Formula & Space group & Theory & Shortest P-Ti distance [Å] & Shortest Ti-Ti distance [Å] \\
\hline
Ti3P & #86 & rev-vdW-DF2 & 2.475 & 2.674 \\